First-principles data

CuNbAl2 (P4/mmm) was studied in hybrid DFT (HSE06), where its atomic volume equals 14.8 Å³ per atom.